monoclinic hafnium(IV) oxide (space group P21/c, No. 14), point defect K(Hf)
functional: DD-RSH-CAM
nearest-neighbour K–O distance, charge state +1: 2.32 Å
potassium displacement from the lattice site in the +1 charge state: 0.90 Å
nearest-neighbour K–O distance, charge state 0: 2.29 Å
potassium displacement from the lattice site in the 0 charge state: 0.22 Å
nearest-neighbour K–O distance, charge state -1: 2.31 Å
potassium displacement from the lattice site in the -1 charge state: 0.19 Å